Computed values

When the N_O-Vac_In complex in bixbyite In2O3 (charge 0, spin 1, on the In site with 6 O at a mean 2.19 Å, about C1 symmetry, nucleus: In with 5 O at 2.10 to 2.20 Å and 1 N at 2.54 Å, 2.54 Å from the atom with the most spin) is calculated with DD-PBE0 on HSE06 geometries, the e²Qq/h of ¹¹⁵In is 271 MHz and the spin density integrated over the atom's Voronoi cell is 0.028 electrons.

We ran DD-PBE0 on HSE06 geometries on the B_Ga-In_Ga complex in hexagonal GaN (charge +1, spin 1/2, about C1 symmetry, nucleus: In with 4 N at 2.09 to 2.16 Å, part of the defect, 3.83 Å from the atom with the most spin) and found that its e²Qq/h of ¹¹⁵In is 88.3 MHz and its spin density integrated over the atom's Voronoi cell is 0.000 electrons.

When N on O's site next to a vacancy of In in InGaZnO4 (space group P2/m) (Ga and Zn ordered in rows, charge -1, spin 1/2, on the In site with 6 O at a mean 2.19 Å and the O site with 1 Ga and 3 In at a mean 2.15 Å, about C1 symmetry, nucleus: In with 6 O at 2.08 to 2.31 Å, 3.11 Å from the atom with the most spin) is calculated with hybrid DFT (HSE06) (remark: this charge is never the stable one), the e²Qq/h of ¹¹⁵In is 181 MHz, the electric field gradient asymmetry parameter is 0.47, the spin density integrated over the atom's Voronoi cell is 0.002 electrons, the local p-channel spin population (PAW-sphere projection) is 0.001 electrons and the d-orbital spin population in the atom's PAW sphere is 0.001 electrons.